First-principles data

* VNiSi (F-43m): r2SCAN density of states within about 0.2 eV of the Fermi level 1.103 states/eV per atom, mean Fermi velocity 1.527 10⁵ m/s, spin polarisation near the Fermi level 96.05 %, largest spin moment on one atom 0.953 μB